Calculated properties

## YSc2Rh3Ni6 (space group C2/m)
r2SCAN results
average distance d<sub>avg</sub> from Sc to the 12 nearest atoms: 2.679 Å
average distance d<sub>avg</sub> from Y to the 12 nearest atoms: 2.730 Å